formula & symmetry & system & theory & result \\
\hline
Pb2TiNbO6 & P4/mmm & - & DFT (LDA) & N(E) within ~0.2 eV of E$_F$ 0.231 states/eV per atom; largest single-site spin moment (m$_{max}$) 0.000 μB \\
FeMnNiPt & Pmmm, orthorhombic & +3% (001) biaxial strain, out-of-plane dimension fixed & DFT-PBEsol & average nearest-neighbour interatomic distance 2.626 Å; minimum distance from Ni to its nearest neighbors 2.626 Å; maximum first-shell Ni–neighbour separation r$_{max}$ 2.659 Å \\
ordered Hf$_{0.5}$Zr$_{0.25}$Ti$_{0.25}$N & P2/m, monoclinic & biaxial ε$_∥$ = -1%, (100) plane & DFT-PBEsol & theoretical E$_g$ 0.00 eV \\
Ga$_4$In$_3$Sb$_7$ & R3m, rhombohedral & - & DFT-PBEsol & E$_{form}$ -0.08 eV per atom \\